Simulation summary

Task: estimate the DFT (PBEsol) result for InGa2AlSb4 (P1) (P1 order with 56% unlike pairs).
Answer: V/N 30.3 Å³/atom